Simulation summary

## Mg2TiSiO6 (R3)
MACE-MPA-0 (machine-learned potential) results
remark: without LO-TO splitting
highest optical phonon frequency at Γ: 718 cm⁻¹

## rhombohedral BaO6SrTi2 (R3m, no. 160), biaxial ε_∥ = -1%, (0001) plane
rigid-ion Morse (force field) results
remark: doubtful
strain energy per atom: 2.986 meV/atom
average in-plane stress (tensile positive): -3.931 GPa

## orthorhombic LaNaO6Zr2 (Imm2, no. 44)
PBE results
remark: doubtful: it includes the strain energy of another functional's geometry
E − E(P4/mmm): -27.04 meV/atom

## trigonal BIn5N4P2 (P3m1, no. 156)
PW91 results
calculated band gap: 0.00 eV

## cubic CaCdNi4O8 (F-43m, no. 216)
PBE results
total magnetic moment per atom: 0.29 μ_B/atom

## tetragonal FeGa2Te4 (P-42m, no. 111), biaxial ε_∥ = +2%, (001) plane
PBE results
relative change in the (001) interplanar spacing: -1.999 %

## rhombohedral NNb2O (R-3m, no. 166)
MACE-MPA-0 (machine-learned potential) results
remark: doubtful: it relaxed to a cell whose proportions differ from the given one's by over 8%
cell volume per atom: 11.3 Å^3/atom

## PbGeSi14 (P-42m)
MACE-MPA-0 (machine-learned potential) results
enthalpy of formation: 0.10 eV atom⁻¹

## orthorhombic ordered Sn0.4Ge0.3Si0.3 (Imm2, no. 44)
PBEsol results
remark: doubtful
density of electronic states g(E) within roughly 0.2 eV on either side of the Fermi level: 0.063 states/eV per atom

## tetragonal ordered Hf0.5Zr0.5O2 (P-4m2, no. 115)
HSE06 results
calculated minimum direct band gap: 6.059 eV

## tetragonal AgORb (I4/mmm, no. 139)
GLLB-SC results
remark: doubtful
hole effective mass (harmonic mean over directions): 3.445 mₑ

## W3MoO12 (Pmm2), +1.6% biaxial strain in the (001) plane
HSE06 results
calculated band gap: 1.39 eV